DFT results

MS-PBEl gives hexagonal PtRhTa (P6₃/mmc, #194) a formation energy from the elements of -0.60 eV per atom.